Calculated properties

Calculations on an MFM capacitor at V = 0 (film: Pca21 ZrO2 (111), both electrodes: Ru (0001)) (6 cation planes thick, hcp Ru strained to fit the film, abrupt single-domain model, polarization counted from cubic fluorite, with 1/2 F added for each outermost cation at its top interface, polarized toward the top interface) with PBEsol on r2SCAN+rVV10 geometries (remark: not checked against measurements; the film became distorted at an interface; includes any change in the interface's reconstruction) yield an energy change from the stoichiometric interface (relative to F2 at 0 K, uncorrected) of -3.39 eV per F added.